With r²SCAN, we obtain for NiPtSi2 (No. 99) a bulk modulus B of 186 GPa.
With r²SCAN, we obtain for Hf6N (No. 162) a bulk modulus B of 133 GPa.